First-principles data

| compound | system | method | remark | isotropic HFCC for lanthanum-139 [MHz] | anisotropic ¹³⁹La hyperfine coupling constant b (A∥ = a + 2b) [MHz] |
|---|---|---|---|---|---|
| A-type La₂O₃ | nearest-neighbor V_O–N_O pair, charge 0, spin 1/2, on the O site with 6 La at a mean 2.73 Å and the O site with 4 La at a mean 2.39 Å, about Cs symmetry, nucleus: La with 6 O at 2.30 to 2.71 Å, 3.91 Å from the atom with the most spin, mean of 2 alike | r²SCAN on HSE06 geometries | the isotropic part lacks core polarization | 156 | 23.6 |